Calculated properties

cleavage of the SiH2Br–F bond in gas-phase SiH2FBr was studied in B2GP-PLYP-D3(BJ)//ωB97X-D3(BJ) (remark: not checked against measurements), where its BDE at 0 K equals 6.46 eV.
Within r2SCAN+rVV10, wurtzite Al0.67Sc0.33N alloyed with Mg and Si at 4.17% and 4.17% of the cation sites, respectively (stress-free, one quasi-random Al28Sc16Si2Mg2N48 cell) is found to have an effective coordination number (ECN) of Al of 3.9, a mean bond length around Al of 1.906 angstrom, an effective coordination number (ECN) of Sc of 4.0, a mean bond length around Sc of 2.071 angstrom, an effective coordination number (ECN) of Si of 3.9 and a mean bond length around Si of 1.786 angstrom.